DFT results

InSc2LuN4 (I4/mmm, #139) / vdW-DF (remark: doubtful: it includes the strain energy of another functional's geometry) / enthalpy of formation -1.49 eV atom⁻¹
MgCu4Sn-type Ni4YMg / LDA / enthalpy of formation -0.43 eV atom⁻¹
Ni2Sr5BaO8 (C2, #5) / HSE06 / enthalpy of formation -2.33 eV atom⁻¹
Fr6Te2SeS (P3, #143) / r²SCAN / enthalpy of formation -1.14 eV atom⁻¹